DFT results

tetragonal PbSe2Zn in P4/mmm by r²SCAN => DOS within ~0.4 eV of E_F 0.200 states/eV per atom, excess enthalpy over a mechanical mixture of Fm-3m PbSe and Fm-3m ZnSe 182.5 meV atom⁻¹
cubic IrMoNbZr in F-43m, neutral point defect Nb_Zr, 32-atom host supercell by r²SCAN+SOC => DOS within ~0.4 eV of E_F 0.478 states/eV per atom
tetragonal CN2Ti2V in I4mm by HSE06 => DOS within ~0.4 eV of E_F 0.358 states/eV per atom
TaN in P-62m, Co substituting for Ta (6-fold site), 1 in 18 by r²SCAN+rVV10+SOC => DOS within ~0.4 eV of E_F 0.150 states/eV per atom
NaCl-type SSc, point defect Ge_Sc, 1-in-16 replacement by TASK => DOS within ~0.4 eV of E_F 0.465 states/eV per atom
tetragonal ordered Ba0.75Sr0.25Mg in P4/mmm, neutral point defect V_Mg (8-fold site), 32-atom host supercell by SCAN+rVV10 => DOS within ~0.4 eV of E_F 0.973 states/eV per atom
PtPb3Bi in P42/mnm, In substituting for Bi, 1 in 8 by HSE06 => DOS within ~0.4 eV of E_F 0.355 states/eV per atom
monoclinic Ca2FeIrO6 in C2/m, point defect In_Ir, 1-in-4 replacement by r²SCAN (remark: not the ground state; doubtful) => DOS within ~0.4 eV of E_F 0.231 states/eV per atom, spin polarization P close to the Fermi level 89.79 %, net μ_spin per cell 12 Bohr magnetons, maximum local spin moment 3.824 Bohr magnetons